First-principles data

compound, system, theory, remark, d(Si–O) [Å], shortest Si–C bond length [Å], maximum Si–C bond length [Å], Si(surface)-N(adsorbate) bond distance [Å]
α-cristobalite SiO₂ (101) with a trimethylsiloxy grafting density of 2.4 nm⁻² and a surface OH density of 2.4 nm⁻², "surface Si atom (bonded to O and 2 C, and to N of the adsorbate; 1.5 Å below the adsorbate-free surface's top heavy atom) beside reacted NH (turned into CH4N (with CH3 from the slab, on Si)), at a coverage of 0.61/nm²", r2SCAN+rVV10, one of several forms of this termination; other products may be lower, 1.64, 1.85, 1.86, 1.75